DFT results

- Zn2SnSiN4 in I-4, +2% biaxial strain in the (001) plane: r2SCAN+D3(BJ) strain energy per atom 6.146 meV atom⁻¹, mean biaxial stress (tension positive) 4.134 GPa
- stannite copper cadmium germanium selenide, under biaxial strain of -3.6% in the (001) plane, other dimensions fixed: r2SCAN+rVV10 strain energy per atom 30.23 meV atom⁻¹, mean biaxial stress (tension positive) -6.421 GPa